Computed values

We ran HSE06 on Na$_{2}$BaCoV$_{2}$O$_{8}$ (No. 147) and found that its calculated E$_{g}$^dir is 3.93 eV.

When Li2BeTiO4 (I-4) is calculated with r2SCAN, the calculated E$_{g}$^dir is 5.49 eV.

When MgGa$_{2}$S$_{4}$ (magnesium thiogallate) (No. 166) is calculated with HSE06, the calculated E$_{g}$^dir is 2.29 eV and the calculated E$_{g}$^SOC is 2.26 eV.

When CaPdPt$_{2}$O$_{6}$ (No. 65) is calculated with HSE06, the calculated E$_{g}$^dir is 1.85 eV, the calculated E$_{g}$^SOC is 1.88 eV and the calculated minimum vertical band gap in the presence of SOC is 1.88 eV.

When FeF$_{2}$ (iron(II) fluoride) (No. 12) is calculated with HSE06, the calculated E$_{g}$^dir is 3.78 eV.

We ran HSE06 on KCe$_{2}$N$_{3}$ (No. 194) and found that its calculated E$_{g}$^dir is 2.47 eV, its calculated E$_{g}$^SOC is 2.33 eV and its calculated minimum vertical band gap in the presence of SOC is 2.33 eV.

When GdLuO$_{3}$ (No. 62) is calculated with HSE06, the calculated E$_{g}$^dir is 6.08 eV.

When K$_{2}$MnTiS$_{4}$ (No. 70) is calculated with HSE06, the calculated E$_{g}$^dir is 2.60 eV.